According to DFT (r2SCAN), Cs₂F₄O₂Pu (#12) has a sizes of spin moments (with spin-orbit coupling, Pu) of 1.53 μB and a net spin moment (with spin-orbit coupling) of 1.87 μB per formula unit. At the DFT (r2SCAN) level, BiCaO₆Os (#163) shows a sizes of spin moments (with spin-orbit coupling, Os) of 0.48 μB and a net spin moment (with spin-orbit coupling) of 0.91 μB per formula unit. At the DFT (r2SCAN) level, Ta2Co2Au (P4/mbm) shows a sizes of spin moments (with spin-orbit coupling, Co) of 0.93 μB. At the DFT (r2SCAN) level, Au₂Li₂PuSb₂ (#166) shows a sizes of spin moments (with spin-orbit coupling, Pu) of 4.95 μB. At the DFT (r2SCAN) level, Li4CrU3S8 (C2/m) shows a sizes of spin moments (with spin-orbit coupling, Cr) of 3.53 μB, a sizes of spin moments (with spin-orbit coupling, U) of 2.17 μB and a net spin moment (with spin-orbit coupling) of 11.66 μB per formula unit. At the DFT (r2SCAN) level, FeMo₅Ta₆ (#71) shows a sizes of spin moments (with spin-orbit coupling, Fe) of 1.60 μB. At the DFT (r2SCAN) level, Mg₅Ni₆Sn (#65) shows a sizes of spin moments (with spin-orbit coupling, Ni) of 0.24 μB and a net spin moment (with spin-orbit coupling) of 1.24 μB per formula unit. According to DFT (r2SCAN), La₂NiPt₄Sb₃ (#115) has a sizes of spin moments (with spin-orbit coupling, Ni) of 0.77 μB and a net spin moment (with spin-orbit coupling) of 0.73 μB per formula unit. According to r²SCAN+U, F₁₂NiRh₃Tl₂ (#166) has a sizes of spin moments (with spin-orbit coupling, Ni) of 1.74 μB, a sizes of spin moments (with spin-orbit coupling, Rh) of 0.24 μB and a net spin moment (with spin-orbit coupling) of 0.99 μB per formula unit. At the r²SCAN+rVV10 level, InMnTe₃Y (#63) shows a sizes of spin moments (with spin-orbit coupling, Mn) of 4.22 μB. At the r²SCAN+U level, Ac2AgNiO6 (P21/c) shows a sizes of spin moments (with spin-orbit coupling, Ag) of 0.25 μB and a sizes of spin moments (with spin-orbit coupling, Ni) of 1.06 μB. According to DFT (r2SCAN), AsF₂OSbSr₂Ti₂ (#107) has a sizes of spin moments (with spin-orbit coupling, Ti) of 0.47 μB. According to r²SCAN+rVV10, CaMnPbSe₃ (#63) has a sizes of spin moments (with spin-orbit coupling, Mn) of 4.10 μB. According to r²SCAN+rVV10, PaRb₂SrTe₄ (#10) has a sizes of spin moments (with spin-orbit coupling, Pa) of 0.97 μB. At the r²SCAN+U level, AlF₆Pu (#225) shows a sizes of spin moments (with spin-orbit coupling, Pu) of 4.25 μB and a net spin moment (with spin-orbit coupling) of 4.85 μB per formula unit. According to r²SCAN+rVV10, RbMnPaSe4 (P21/m) has a sizes of spin moments (with spin-orbit coupling, Mn) of 3.97 μB and a sizes of spin moments (with spin-orbit coupling, Pa) of 0.16 μB.